First-principles data

| crystal | space group | case | theory | remark | result | measured |
|---|---|---|---|---|---|---|
| Si | P21/m | - | r2SCAN0 | - | computed band gap 1.6 eV | Si (cubic, Fd-3m): band gap = 1.11 eV |
| cubic Li<sub>2</sub>ZnSi | F-43m, no. 216 | - | GGA-PBEsol | - | Poisson's ratio (Hill average) 0.156; longitudinal speed of sound in a polycrystal 6.351 km/s; transverse speed of sound in a polycrystal 4.053 km/s; elastic Debye temperature 559.2 K | - |
| tetragonal CuRh<sub>4</sub>Ti<sub>5</sub> | P4/mmm, no. 123 | - | r2SCAN meta-GGA | without LO-TO splitting | highest zone-center phonon frequency 272 cm⁻¹ | - |
| rhombohedral Sb | R-3m | +3% biaxial strain in the (10-10) plane | GGA-PBEsol | - | density of states within about 0.2 eV of the Fermi level 0.100 states/eV per atom; energy relative to the unstrained cell 11.40 meV/atom; mean in-plane stress, positive in tension 1.887 GPa | - |
| ScTe | P63/mmc | at 1.5 GPa | PET-OMat-S (machine-learned potential) | - | lowest optical phonon at the zone centre (negative if imaginary) 74.69 cm⁻¹ | - |
| tetragonal ScPt<sub>6</sub>Cu | P4/mmm, no. 123 | - | HSE06 hybrid DFT | - | formation energy -0.7 eV per atom | - |
| hexagonal CsScTe<sub>2</sub> | P6<sub>3</sub>/mmc, no. 194 | - | PET-MAD-S 1.6 (machine-learned potential) | - | formation energy -1.5 eV per atom | - |
| monoclinic In<sub>2</sub>SnGeSe<sub>4</sub> | P2/m, no. 10 | - | HISS+SOC | - | computed band gap 0.0 eV | - |
| trigonal InAl<sub>2</sub>NP<sub>2</sub> | P3m1, no. 156 | at 8 GPa | GGA-PBEsol | - | volume 17 Å³ per atom | - |
| spinel Sn3N4 | Fd-3m | - | TM | - | volume 13 Å³ per atom | - |
| K2TlCl3 | Immm | +0.5% biaxial strain in the (100) plane | r2SCAN meta-GGA | without LO-TO splitting | highest zone-center phonon frequency 145 cm⁻¹ | - |
| Pb3GeTe8 | P422 | - | r2SCAN+SOC | - | density of states within about 0.4 eV of the Fermi level 0.182 states/eV per atom | - |
| orthorhombic W<sub>2</sub>RuNi | Pmm2, no. 25 | uniaxial [001] strain of +2%, laterally clamped | r2SCAN meta-GGA | without LO-TO splitting | highest zone-center phonon frequency 230 cm⁻¹ | - |
| TiSi3C4 | R3m | - | RS-DDH | - | computed band gap 1.8 eV | - |
| tetragonal CuPtCd<sub>4</sub> | P4/mmm, no. 123 | - | HSE06 hybrid DFT | - | computed band gap 0.0 eV | - |
| rhombohedral In<sub>5</sub>N<sub>4</sub>P | R3m, no. 160 | uniaxial [0001] strain of -0.75% | r2SCAN meta-GGA | - | lowest optical phonon at the zone centre (negative if imaginary) 38.73 cm⁻¹ | - |